DFT results

Task: estimate the PET-OMat-S (machine-learned potential) result for tetragonal Ag1 Ti4 Zn1 (P4/mmm).
Answer: G_VRH 48.95 GPa, Hill Young's modulus EH 127.0 GPa, c11 167.5 GPa, c12 49.33 GPa, c13 91.72 GPa and c33 140.8 GPa

Q: What does SOGGA give for monoclinic Ag1 Li1 O4 Sb2 (Pm)?
A: The G_VRH is 15.55 GPa, the Hill Young's modulus EH is 40.93 GPa, the ω_max(Γ) of the simulation cell is 645.9 cm-1, the Poisson's ratio νH in the Hill approximation is 0.316, the longitudinal sound speed in the polycrystalline material is 3.125 km s⁻¹ and the polycrystalline transverse sound velocity is 1.620 km s⁻¹.

Q: What does PET-OMat-S (machine-learned potential) give for orthorhombic Nb2 Si8 Ti1 Zr1 (C222)?
A: The G_VRH is 114.7 GPa, the Hill Young's modulus EH is 274.5 GPa, the ω_max(Γ) of the simulation cell is 405.3 cm-1, the ΔE_mix vs. F222 TiNbSi₄ and F222 ZrNbSi₄ is 2.121 meV/atom, the Poisson's ratio νH in the Hill approximation is 0.197 and the longitudinal sound speed in the polycrystalline material is 7.756 km s⁻¹.

Q: What does MACE-MPA-0 (machine-learned potential) give for orthorhombic Ge1 V5 (Cmmm)?
A: The G_VRH is 58.55 GPa, the Hill Young's modulus EH is 157.3 GPa, the Poisson's ratio νH in the Hill approximation is 0.343, the longitudinal sound speed in the polycrystalline material is 6.009 km s⁻¹, the polycrystalline transverse sound velocity is 2.935 km s⁻¹ and the Debye characteristic temperature from elastic data is 414.0 K.